Simulation summary

| Compound | Space group | Case | Theory | Vacuum work function [eV] |
|---|---|---|---|---|
| (10-14)-oriented rhombohedral SrNi₂As surface | R-3m, #166 | no spin | PBEsol | 3.4 |
| (11-20)-oriented trigonal Li₈Sb surface | P-3m1, #164 | - | r2SCAN | 3.2 |
| (01-12)-oriented trigonal Hf₂TiC₃ surface | P-3m1, #164 | - | r2SCAN | 4.3 |
| (210)-oriented tetragonal Zr₃Si₂ surface | P4/mbm, #127 | - | r2SCAN | 3.7 |
| MoZnGa3 | R-3m | (11-20) surface | r2SCAN | 4.1 |
| (112)-oriented orthorhombic Ca₂TcC₂ surface | Pnma, #62 | - | PBEsol | 3.0 |
| (11-28)-oriented hexagonal Hf₃VB₈ surface | P6/mmm, #191 | - | LDA | 4.4 |
| PdPtSi | P-62m | (20-21) surface | r2SCAN | 5.0 |
| ErNiZnSi2 | P4/nmm | (101) surface, no spin | r2SCAN | 3.5 |
| OsB4 | P42/nmc | (001) surface | r2SCAN | 5.0 |
| (10-1)-oriented monoclinic Ti₆CN₅ surface | C2/m, #12 | - | r2SCAN | 2.9 |
| HfMo2 | Fd-3m | (331) surface | r2SCAN | 3.8 |
| (20-3)-oriented monoclinic In₄Se₃S₂ surface | C2/m, #12 | - | r²SCAN+rVV10 | 4.8 |
| ZrTl3 | I4/mmm | (116) surface | r²SCAN+rVV10 | 4.0 |
| (110)-oriented fluorite-type AuGa₂ surface | - | - | r2SCAN | 4.4 |
| (210)-oriented cubic Ba₄CdSb₃O₁₂ surface | Im-3m, #229 | - | PBEsol | 3.4 |
| (103)-oriented tetragonal LiNi₂P₂ surface | I4/mmm, #139 | no spin | r2SCAN | 4.5 |
| (310)-oriented perovskite-type YRh₃B surface | Pm-3m, #221 | - | r²SCAN+rVV10 | 4.2 |
| (110)-oriented cubic YPb₃ surface | Pm-3m, #221 | - | r2SCAN | 3.6 |
| Mg6CBi2 | Fm-3m | (110) surface | r2SCAN | 3.1 |
| (10-14)-oriented rhombohedral Bi₂Sb₂Te surface | R-3m, #166 | - | r²SCAN+rVV10 | 4.5 |
| TaBeB | C2/m | (101) surface | r2SCAN | 4.8 |
| (101)-oriented tetragonal Mo₄RuSi₃ surface | I4/mcm, #140 | - | r2SCAN | 4.7 |
| (0001)-oriented hexagonal Tc₂IrN surface | P-6m2, #187 | - | r2SCAN | 5.8 |
| (10-13)-oriented hexagonal Ti₂B₂C surface | P6₃/mmc, #194 | - | PBEsol | 4.7 |
| (010)-oriented orthorhombic WRuOs surface | Cmcm, #63 | - | r2SCAN | 5.0 |
| (10-10)-oriented trigonal Au₃Hg surface | P-3m1, #164 | - | r2SCAN | 4.8 |
| (001)-oriented orthorhombic Zr₂Se₂S surface | Fddd, #70 | - | r2SCAN | 4.3 |
| (10-13)-oriented trigonal TiMo₂C₂ surface | P-3m1, #164 | - | r2SCAN | 4.0 |
| (210)-oriented cubic Laves phase TaCr₂ surface | - | no spin | r²SCAN+rVV10 | 4.2 |
| (001)-oriented tetragonal ScTi₂Ru₃ surface | P4/mmm, #123 | - | r2SCAN | 2.7 |
| Pt2AgCd | I4/mmm | (213) surface | r2SCAN | 4.7 |